Simulation summary

Crystal; Symmetry; System; Method; Remark; Result
Tl3AsO4; P63; -; r²SCAN; without LO-TO splitting; ω_max(Γ) 797 cm⁻¹
Nb3V2Zn; Cmmm; -; HSE06; doubtful: it relaxed to a cell whose proportions differ from the given one's by over 8%; calculated bandgap 0.00 eV
AgCuHgS4Si; I-4; -; r²SCAN; without LO-TO splitting; ω_max(Γ) 496 cm⁻¹
Cd4SSe3; P-43m; -; PBEsol+U; -; atomic volume 27.3 Å^3/atom
InAl2As2Sb; Cm; -; HSE06; -; heat of formation -0.39 eV per atom
Ga3InP2Sb2; Pm; -4.5% uniaxial strain along [100], other dimensions held; r2SCAN-L; -; calculated bandgap 0.00 eV
CaHfNa2Te4; P2/m; -; PET-OMAD-S (machine-learned potential); -; "shear modulus (VRH average) 17.78 GPa; Young's modulus E in the Hill approximation 44.40 GPa; Poisson's ratio (Voigt–Reuss–Hill average) 0.248; polycrystalline longitudinal sound velocity 3.126 km s⁻¹; v_t (polycrystal) 1.809 km s⁻¹; Debye temperature Θ_D from the average sound velocity 193.2 K"
δ-Al3Pd2; -; -; SG4; -; heat of formation -0.76 eV per atom
rock-salt ScSe; Fm-3m; +1.5% biaxial strain in the (110) plane, other dimensions held; LDA; without LO-TO splitting; ω_max(Γ) 247 cm⁻¹
Al5N6Sc; P-4m2; -0.8% biaxial strain in the (110) plane; PBEsol; -; atomic volume 11.0 Å^3/atom
Li2NaS4Ta; P-42m; +1.5% biaxial strain in the (001) plane; PBEsol0; -; calculated E_g (direct) 5.001 eV
CaAgBi; F-43m; -; r²SCAN; -; atomic volume 27.8 Å^3/atom